Computed values

Compound	Symmetry	Case	Theory	Computed band gap [eV]
MnFe$_{3}$Ni$_{12}$	P4/mmm, #123	+1.6% biaxial strain in the (001) plane, other dimensions held	PBEsol	0.00